Nb2VSn (Ama2), (010) surface, 7.3 Å film / r2SCAN meta-GGA / work function φ 4.52 eV
Ge$_4$Pb$_2$SiSn (Amm2, No. 38) / PET-MAD-S 1.6 (machine-learned potential) / G$_{VRH}$ 24.31 GPa / Hill Young's modulus E$_H$ 63.02 GPa / highest Gamma-point phonon wavenumber of the calculated cell 338.6 cm^-1 / enthalpy of mixing ΔH$_{mix}$ from the Amm2 end members SnSi$_3$Ge$_4$ and SnPb$_3$Ge$_4$ 31.43 meV/atom / isotropic Poisson ratio (VRH) 0.296 / longitudinal wave velocity of the polycrystalline aggregate 3.673 km s⁻¹